Simulation summary

We ran HSE06 on neutral Vac_Se in Rb4SeTe (R-3m) (cell size N_atoms = 24) and found that its calculated largest energy gap near the Fermi level is 1.746 eV and its calculated energy separation between the highest filled and lowest empty states is 0.759 eV.
We ran r²SCAN on Co8Pd (I4/mmm) and found that its electronic density of states near the Fermi level (within about 0.4 eV) is 0.781 states/eV per atom, its electron spin polarization in an energy window around E_F is -68.82 % and its largest local spin magnetic moment μ_spin is 1.980 μ_B.
We ran HSE06 on a NaBi3O4Br2(110) slab (Amm2) (7.8 Å thick film) and found that its calculated E_g (direct) is 3.435 eV.
When a SrCu3Si2(10-10) slab (P6_3/mmc) (10.4 Å thick film) is calculated with PBEsol, the electronic density of states near the Fermi level (within about 0.2 eV) is 0.372 states/eV per atom.
We ran N12-SX on a Sr2PtH6(110) slab (Cmce) (10.2 Å thick film) and found that its calculated electronic band gap is 2.8 eV.
When AgBC4PN3 (R3m) is calculated with HSE06, the calculated electronic band gap is 5.1 eV.
When neutral Vac_Sc (11-fold site) in Sc8Te (P-62m) (supercell of 27 atoms, under scandium-rich conditions) is calculated with HSE06 (remark: doubtful: it includes the strain energy of another functional's geometry), the formation energy is 1.9 eV.
We ran r²SCAN on BaPdSi3 (I4mm) and found that its electronic density of states near the Fermi level (within about 0.2 eV) is 0.366 states/eV per atom.
We ran HISS on a Fe7Si(100) slab (I4/mmm) (3.9 Å thick film) (remark: doubtful: the cells may be in different spin or electronic states, so their differences needn't come from the stated change) and found that its electron work function is 4.5 eV.
When Co3Cu2Al8 (Cmmm) is calculated with HSE06, the electronic density of states near the Fermi level (within about 0.4 eV) is 0.245 states/eV per atom.
We ran PBEsol on S_Se (next to 2 Sn and 1 V) in a sheet of VSnSe4 (with 4.17% sulfur) (remark: doubtful: the run may have ended in a false, metastable or unconverged electronic or spin state) and found that its electronic density of states near the Fermi level (within about 0.4 eV) is 0.429 states/eV per atom, its electron spin polarization in an energy window around E_F is 21.71 %, its total spin moment per cell is 6.42 μ_B and its largest local spin magnetic moment μ_spin is 1.182 μ_B.
When a CoNiInSb(100) slab (P2_1) (14.6 Å thick film) is calculated with HSE06 (remark: doubtful: it includes the strain energy of another functional's geometry), the surface energy γ is 0.7 J m⁻².
When Ti6Si2C (P-62m) is calculated with WC, the electronic density of states near the Fermi level (within about 0.4 eV) is 0.564 states/eV per atom.
When RuCu5 (Pm) is calculated with HSE12, the mean atomic volume is 12 A^3/atom.
When Cd2HgSe2Te (Imm2) is calculated with CAM-B3LYP+SOC, the calculated largest energy gap near the Fermi level is 2.691 eV and the calculated energy separation between the highest filled and lowest empty states is 2.691 eV.
We ran r²SCAN on V3Fe4Ga (Pmmm) (remark: doubtful) and found that its electronic density of states near the Fermi level (within about 0.4 eV) is 0.876 states/eV per atom, its electron spin polarization in an energy window around E_F is -2.49 %, its shear modulus (VRH average) is 77.99 GPa, its Young's modulus (Voigt–Reuss–Hill average) is 193.8 GPa, its largest local spin magnetic moment μ_spin is 2.508 μ_B and its Poisson's ratio ν_H in the Hill approximation is 0.242.